DD-PBE0 run on interstitial H in amorphous In-Zn-O with an In/Zn atomic ratio of 1/1, Fermi energy at E_C, chemical potential set by ½H2 (remark: a learned potential made the glass; not checked against measurements) finished: standard deviation of the site-dependent formation energy for the charge state q = +1 = 0.18 eV